Calculated properties

BaSr3O8 (No. 25), [001], [100] shear strain component = +3.38%
functional: r2SCAN
R at 589 nm: 7.199 %
refractive index at a wavelength of 589 nm: 1.733
Im(ñ) at 589 nm: 0.000
refractive index at a wavelength of 193 nm: 1.976
Im(ñ) at 193 nm: 0.148

TlYbF3 (No. 221), keeping the CsYbF3 lattice
functional: HSE06+BSE
R at 589 nm: 9.567 %
refractive index at a wavelength of 589 nm: 1.896